Within DFT-r2SCAN, LaNi (Cmcm) (-2% biaxial strain in the (001) plane) is found to have a distance from lanthanum to the furthest atom in its first coordination sphere of 3.151 angstrom and a strain perpendicular to the (001) plane of 2.612 %. BaLaCuS2Se (Cmcm) (+3% biaxial strain in the (100) plane) was studied in DFT-r2SCAN, where its distance from lanthanum to the furthest atom in its first coordination sphere equals 3.064 angstrom and its strain perpendicular to the (100) plane equals -1.266 %.